[GGA-PBEsol] tantalum monoarsenide (TaAs) [P6₃/mmc], (101̄0) facet, 14.4 Å thick film: D(E) averaged from about 0.2 eV below to about 0.2 eV above EF = 0.576 states/eV per atom
[GGA-PBEsol] CrMn₄Nb₅(110) slab [P4/mmm], 8.6 Å thick film: D(E) averaged from about 0.2 eV below to about 0.2 eV above EF = 0.935 states/eV per atom, electron spin polarization in an energy window around EF = -12.07 %, largest on-site spin moment = 1.373 μ_B
[GGA-PBEsol] rock-salt yttrium monosulphide [Fm3̄m]: D(E) averaged from about 0.2 eV below to about 0.2 eV above EF = 0.435 states/eV per atom, average electron speed at the Fermi level = 9.033 10⁵ m/s
[optPBE-vdW] MgHf4Zn5 [P4/mmm], (110) surface, 4.6 Å film: D(E) averaged from about 0.2 eV below to about 0.2 eV above EF = 0.930 states/eV per atom
[DFT-LDA] AlC₂Hf₄Se [P6̄m2]: D(E) averaged from about 0.2 eV below to about 0.2 eV above EF = 0.202 states/eV per atom
[HSE] NbPdTi₂ [P4/mmm]: D(E) averaged from about 0.2 eV below to about 0.2 eV above EF = 0.651 states/eV per atom, average electron speed at the Fermi level = 5.136 10⁵ m/s
[DFT-LDA] Ti2InGa [P4/mmm], (110) surface, 8.1 Å film: D(E) averaged from about 0.2 eV below to about 0.2 eV above EF = 1.112 states/eV per atom
[HISS+SOC] MoPt₄W(110) slab [P4/mmm], 5.8 Å thick film: D(E) averaged from about 0.2 eV below to about 0.2 eV above EF = 0.599 states/eV per atom